Simulation summary

Within r2SCAN, a Ga dangling bond (backed by three N) with added NH2 near the interface of Si3N4 on the polar faces of GaN (0.6 Å into the GaN from interface 1, the Ga face, (0001), of GaN against Si3N4) (remark: one site in one model; its depth differs with its charge; this method missed its lab check) is found to have an equilibrium N-H bond length, charge state 0 of 1.015 Å, a harmonic N–H stretching wavenumber in charge state 0 of 3396 cm^-1, an anharmonic ν̃(N–H) stretch, charge state 0 of 3195 cm^-1, a harmonic N–deuterium stretch wavenumber, q = 0 of 2481 cm^-1 and a ν_anh(N-D), charge 0 of 2374 cm^-1.